Computed values

Crystal	Case	Method	Remark	Reaction barrier measured from the adsorbed initial state [eV]	Transition-state energy minus the sum of the isolated reactant energies [eV]	Reverse barrier height [eV]
iodine-passivated Si(100)-2×1 surface with one iodine atom on each dimer atom	etch step (*Si)2(*SiI)SiI + HCl(g) → (*Si)2SiICl + *SiHI (HCl breaking the Si-Si dimer bond), computational cell spanning 1.18 nm² in the surface plane	r2SCAN+rVV10	this method missed its lab check on barriers; includes the strain of a crowded layer	2.63	2.41	1.26